According to PBEsol, CaIrGe3 (I4mm, no. 107) has a (ρλ)_ab of 23.56 10⁻¹⁶ Ω m², a ρ0 × λ (∥ c) of 13.61 10⁻¹⁶ Ω m², a Voigt-Reuss-Hill Poisson ratio ν_VRH of 0.336, an isotropic aggregate VP of 4.353 km/s, a polycrystalline transverse sound velocity of 2.163 km/s and a θD^el of 269.8 K. At the PBEsol level, Mo2C (P-3m1) shows a (ρλ)_ab of 8.873 10⁻¹⁶ Ω m² and a ρ0 × λ (∥ c) of 6.158 10⁻¹⁶ Ω m². According to r2SCAN, Ru2PtNi (P4mm, no. 99) has a (ρλ)_ab of 4.354 10⁻¹⁶ Ω m² and a ρ0 × λ (∥ c) of 7.663 10⁻¹⁶ Ω m². According to PBEsol, Pt2Au (I4/mmm, no. 139) has a (ρλ)_ab of 5.864 10⁻¹⁶ Ω m² and a ρ0 × λ (∥ c) of 7.065 10⁻¹⁶ Ω m².